r2SCAN+rVV10 predicts that Pb3GeS4 (space group No. 31) has a volume of 25.4 Å³/atom. LDA gives lithium strontium nickel nitride (Li3Sr3Ni4N4) (space group No. 71) a shear modulus of 40 GPa and a Young's modulus of 105 GPa. r²SCAN predicts that ordered Ni3Ge0.5Si0.5 (space group No. 123) has a density of 8.78 g/cm³, an energy above competing phases of 0 meV/atom, a cohesive energy of 4.90 eV/atom and a states at Fermi level of 0.52 per eV per atom. Boltzmann equation in r2SCAN, with Ca's mass set to 114.3 gives sodalite-type C4A3 (temperature: 300, mass of: Ca, mass: 114.3) a mean width of the phonons, as a share of their frequency, at 300 K by the Boltzmann equation in r2SCAN, with one element's mass changed of 1.46 % and a share of the heat-carrying phonons' scattering that is by four-phonon collisions at 300 K by the Boltzmann equation in r2SCAN, with one element's mass changed of 7.7 %.